DFT results

r²SCAN predicts that BiPd in P63/mmc has a cell length a of 4.273 Å and a cell parameter along the c axis of 5.741 Å. In the lab, it shows a = 4.23, c = 5.69 Å (sobolevskite).